Computed values

With PBE, we obtain for neutral lithium on the niobium site (site 2 of 2) in Nb<sub>2</sub>LiNaO<sub>6</sub> (R3) (40 atoms per supercell) a total spin magnetic moment of the cell of 4 μ_B and a highest spin magnetic moment among all atomic sites of 0.667 μ_B.

Calculations on a L21 SnMnNi<sub>2</sub>(110) slab (6.4-Å-thick slab) with PBE yield a mean distance to the closest neighbouring atom of 2.552 Å, a slab thickness d between the centres of the outermost atoms of 4.708 Å and a closest atom–atom distance of 2.487 Å.